Simulation summary

| Crystal | Symmetry | System | Method | Result |
|---|---|---|---|---|
| Re3VZr2 | R-3m | (10-11) facet | DFT-r2SCAN | surface energy 3.10 J/m² |
| boron monoselenide | C2/m | - | r²SCAN+rVV10 | bulk modulus 46 GPa |
| BeZn3Te4 | P-43m | hydrogen at an interstitial site | the study of a defect in HSE06 (with r²SCAN+rVV10's lattice and size correction) | defect's donor level by HSE06, below the conduction-band bottom 1.83 eV; defect's acceptor level by HSE06, above the valence-band top 0.93 eV; defect's deepest level by HSE06, from the nearer band edge 0.93 eV; formation energy of interstitial H⁺ at the valence-band top, from H2 gas, by HSE06 1.34 eV |
| W3ReN8 | P-6m2 | - | DFT-r2SCAN | density 12.37 g/cm³; cohesive energy 6.00 eV/atom; states at Fermi level 0.366 per eV per atom |
| Ce3La6N10 | C2/m | - | DFT-r2SCAN | density 6.57 g/cm³; cohesive energy 5.90 eV/atom |
| CdNi3B2 | P6_222 | - | DFT-r2SCAN | energy of formation -0.20 eV per atom |
| CaLaAlGeN4 | P21 | - | PBEsol, at the ground state's structure | estimated depth of Ce³⁺'s 5d level below the conduction band 0.57 eV |
| GaZnON | Pmn2_1 | - | DFT-r2SCAN | density 5.67 g/cm³; energy above competing phases 43 meV/atom; cohesive energy 4.10 eV/atom |
| LuAP | Pnma | - | r²SCAN, at 300 K with vibrations | volume at 300 K with vibrations by r2SCAN 10.03 Å³ per atom |
| Na3SiTe3 | P21/c | - | r²SCAN+rVV10 | bulk modulus 21 GPa |
| CaBi7V8O32 | P1 | - | DFT-HSE06 | computed band gap 1.26 eV |
| RuAlLa2O6 | P2_1/c | - | DFT-r2SCAN | bulk modulus 192 GPa |
| ZnCu4Zr | F-43m | - | DFT-r2SCAN | shear modulus 65 GPa; Young's modulus 171 GPa |
| HgBe2Te3 | Cc | (101) surface | r²SCAN+rVV10 | surface energy 0.42 J/m² |
| PtNiBa2O6 | Fm-3m | - | r²SCAN+U | shear modulus 71 GPa; Young's modulus 182 GPa |
| WY6O12 | R-3 | - | G0W0 with spin-orbit coupling | computed band gap 5.11 eV |
| SnGaScBa2O3 | P4/nmm | (102) facet | DFT-r2SCAN | work function 2.21 eV |
| Ti8YbO6 | P2/m | (11-3) facet | DFT-r2SCAN | surface energy 1.32 J/m² |
| MoBTe3 | P-3m1 | - | r²SCAN+D4 | volume 23.9 Å³ per atom |
| Hf5Sc2O13 | P-1 | - | DFT-HSE06 | computed least direct gap 5.97 eV |
| ScBiO4 | Cmmm | - | r²SCAN+rVV10 | volume 12.8 Å³ per atom |
| Ag2TeCl6 | R-3 | - | DFT-HSE06 | computed least direct gap 3.56 eV |
| CdK2O2 | Pbcn | - | r²SCAN+rVV10 | net moment 0.00 μB per atom |
| Mn3SbON3 | R3m | - | SCAN | volume 13.2 Å³ per atom |